According to r²SCAN, Sr2Ru2Ga3 in C2/m has a field gradient Vzz (Sr) of -9.21 ×10²¹ V/m², a field gradient's asymmetry (Sr) of 0.39, a quadrupole coupling size (Sr) of 67.9 MHz, a highest NQR line (Sr) of 11.2 MHz, a field gradient Vzz (Ru) of -10.5 ×10²¹ V/m² and a field gradient's asymmetry (Ru) of 0.63. At the r²SCAN level, Y2Pd2Al in C2/c shows a resistivity times mean free path along worst axis of 28.6 ×10⁻¹⁶ Ω m². At the r²SCAN level, Ti4TaRh5 in P4/mmm shows a mean interband ε2 from 800 to 2500 nm of 43. At the r2SCAN shifted to the HSE06 gap level, Na2NpF6 in C2 shows a refractive index at 589 nm (at 21° from b) of 1.54, a refractive index at 589 nm (at 41° from a) of 1.54 and a refractive index at 589 nm (along c) of 1.56. According to r²SCAN, Na3CoMn3S8 in R-3m has a states at the Fermi level of 0.33 per eV per atom. At the r²SCAN level, BaPt2Au in R-3m shows an absorption of a small sphere in water (400 to 700 nm) of 23 μm²/μm³ and an absorption of a small sphere in water (700 to 1350 nm) of 3.2 μm²/μm³. At the HSE level, Sr2(SO3)(SO4) in Cm shows a calculated band gap of 6.7 eV. At the r2SCAN+rVV10 shifted to the HSE06 gap level, KPuSn2Br8 in P2/m shows a refractive index at long wavelengths of 1.95, an electronic permittivity of 3.80, a refractive index at 589 nm of 2.01, a birefringence at long wavelengths of 0.038, a birefringence at 589 nm of 0.047 and a Abbe number of 20. At the r²SCAN level, InAl2P3 in Cc shows a hole mass (at 13° from the normal to the ab plane) of 0.42 m_e, a hole mass (at 13° from a) of 0.67 m_e and a hole mass (along b) of 0.96 m_e. According to r²SCAN, Zr3Ir6Si5 in Pmmn has a states at the Fermi level per eV per atom of its element (Zr 4d) of 0.74, a states at the Fermi level per eV per atom of its element (Ir 5d) of 0.35 and a states at the Fermi level per eV per atom of its element (Si 3p) of 0.20. According to r²SCAN, NbCuAl in Amm2 has an interband ε2 (3 eV) of 14 and an interband ε2 (5 eV) of 10. At the r2SCAN+U shifted to the HSE06 gap level, Co3OF5 in P-1 shows a refractive index at long wavelengths of 1.83, an electronic permittivity of 3.33, a refractive index at 589 nm of 1.97, a birefringence at long wavelengths of 0.485, a birefringence at 589 nm of 0.745 and an onset of direct absorption at 1 per μm of 2.71 eV.